1. perovskite-type Rh$_3$LaB: r2SCAN (remark: the magnetic order is undecided) maximum on-site magnetic moment 0.20 μB, magnetization 0.08 T, magnitude of the spin polarization at the Fermi level 30 %, ferromagnetic stabilization energy relative to the lowest competing magnetic order 2 meV per magnetic atom
2. Na3Ge3Mo2O12 [Ia-3d]: r2SCAN maximum on-site magnetic moment 0.84 μB, magnetization 0.15 T, magnitude of the spin polarization at the Fermi level 100 %, ferromagnetic stabilization energy relative to the lowest competing magnetic order 5 meV per magnetic atom
3. Rh$_{23}$FeNb$_8$ [P4/mmm]: PBEsol maximum on-site magnetic moment 2.03 μB, magnetization 0.00 T, magnitude of the spin polarization at the Fermi level 0.00 %, ferromagnetic stabilization energy relative to the lowest competing magnetic order -9 meV per magnetic atom
4. Co$_4$YSm [F-43m]: r2SCAN (remark: 4f moments left out) maximum on-site magnetic moment 1.45 μB, magnetization 0.49 T, magnitude of the spin polarization at the Fermi level 80 %, ferromagnetic stabilization energy relative to the lowest competing magnetic order 16 meV per magnetic atom
5. AlCuFe [P4/nmm]: r2SCAN maximum on-site magnetic moment 2.48 μB, magnetization 0.73 T, magnitude of the spin polarization at the Fermi level 33 %, ferromagnetic stabilization energy relative to the lowest competing magnetic order 9 meV per magnetic atom
6. TcSn$_3$Hf$_{12}$O$_{32}$ [C2]: PBE0 (remark: the magnetic order is undecided) maximum on-site magnetic moment 1.80 μB, magnetization 0.06 T
7. InZr$_2$Sc [I4/mmm]: r2SCAN+rVV10 maximum on-site magnetic moment 0.26 μB, magnetization 0.00 T, magnitude of the spin polarization at the Fermi level 0.00 %, ferromagnetic stabilization energy relative to the lowest competing magnetic order -14 meV per magnetic atom
8. Mo$_7$Cr$_8$SbF$_{48}$ [R-3]: r2SCAN+U maximum on-site magnetic moment 2.38 μB, magnetization 0.04 T, ferromagnetic stabilization energy relative to the lowest competing magnetic order -8 meV per magnetic atom
9. Zn$_4$Ce$_3$Si$_4$ [Immm]: r2SCAN (remark: the magnetic order is undecided) maximum on-site magnetic moment 0.97 μB, magnetization 0.16 T, magnitude of the spin polarization at the Fermi level 30 %
10. Ru$_3$Ni$_4$ [I4/mmm]: r2SCAN (remark: the magnetic order is undecided) maximum on-site magnetic moment 0.56 μB, magnetization 0.00 T, magnitude of the spin polarization at the Fermi level 0.00 %, ferromagnetic stabilization energy relative to the lowest competing magnetic order -4 meV per magnetic atom
11. Mn5Ni8Ge3 [Pm-3m]: r2SCAN (remark: the magnetic order is undecided) maximum on-site magnetic moment 3.84 μB, magnetization 1.39 T, magnitude of the spin polarization at the Fermi level 44 %, ferromagnetic stabilization energy relative to the lowest competing magnetic order 3 meV per magnetic atom
12. Lu3Co2Ga3 [Cmcm]: r2SCAN+rVV10 maximum on-site magnetic moment 1.26 μB, magnetization 0.00 T, magnitude of the spin polarization at the Fermi level 0.00 %, ferromagnetic stabilization energy relative to the lowest competing magnetic order -30 meV per magnetic atom
13. Ni$_5$Y$_2$Si$_3$ [Ibam]: r2SCAN (remark: the magnetic order is undecided) maximum on-site magnetic moment 0.17 μB, magnetization 0.00 T, magnitude of the spin polarization at the Fermi level 0.00 %, ferromagnetic stabilization energy relative to the lowest competing magnetic order -1 meV per magnetic atom
14. Co$_5$Fe$_2$Si [Pbam]: r2SCAN maximum on-site magnetic moment 2.97 μB, magnetization 1.75 T, magnitude of the spin polarization at the Fermi level 36 %, ferromagnetic stabilization energy relative to the lowest competing magnetic order 114 meV per magnetic atom
15. o-erbium manganite: r2SCAN+U (remark: 4f moments left out) maximum on-site magnetic moment 3.34 μB, magnetization 0.84 T, ferromagnetic stabilization energy relative to the lowest competing magnetic order 4 meV per magnetic atom
16. TaFeMn$_2$O$_6$ [R3]: r2SCAN+U maximum on-site magnetic moment 4.18 μB, magnetization 0.00 T, ferromagnetic stabilization energy relative to the lowest competing magnetic order -64 meV per magnetic atom
17. GdCa$_2$O$_3$ [P-3m1]: r2SCAN+rVV10 maximum on-site magnetic moment 6.95 μB, magnetization 0.00 T, magnitude of the spin polarization at the Fermi level 0.00 %, ferromagnetic stabilization energy relative to the lowest competing magnetic order -34 meV per magnetic atom
18. Bi7TiSi8O28 [P1]: r2SCAN (remark: the magnetic order is undecided) maximum on-site magnetic moment 0.70 μB, magnetization 0.02 T, ferromagnetic stabilization energy relative to the lowest competing magnetic order 0.0 meV per magnetic atom
19. Zn$_{16}$AgSi$_{15}$O$_{48}$ [P1]: r2SCAN (remark: the magnetic order is undecided) maximum on-site magnetic moment 0.43 μB, magnetization 0.01 T, ferromagnetic stabilization energy relative to the lowest competing magnetic order 0.0 meV per magnetic atom
20. RuSb$_7$Te$_{16}$F$_{48}$ [P1]: r2SCAN+rVV10 (remark: the magnetic order is undecided) maximum on-site magnetic moment 1.58 μB, magnetization 0.03 T, ferromagnetic stabilization energy relative to the lowest competing magnetic order 0.0 meV per magnetic atom
21. Pt$_4$Fe$_5$ [I4/mmm]: r2SCAN maximum on-site magnetic moment 3.30 μB, magnetization 1.62 T, magnitude of the spin polarization at the Fermi level 55 %, ferromagnetic stabilization energy relative to the lowest competing magnetic order 10 meV per magnetic atom
22. Zn2Mn3O8 [C2/m]: r2SCAN maximum on-site magnetic moment 2.52 μB, magnetization 0.00 T, ferromagnetic stabilization energy relative to the lowest competing magnetic order -6 meV per magnetic atom
23. NbFeTe$_3$ [P2$_1$/m]: r2SCAN+rVV10 maximum on-site magnetic moment 2.85 μB, magnetization 0.00 T, ferromagnetic stabilization energy relative to the lowest competing magnetic order -82 meV per magnetic atom
24. Ru$_2$MgGd$_3$ [P4/mmm]: r2SCAN maximum on-site magnetic moment 7.15 μB, magnetization 1.82 T, magnitude of the spin polarization at the Fermi level 1 %, ferromagnetic stabilization energy relative to the lowest competing magnetic order 6 meV per magnetic atom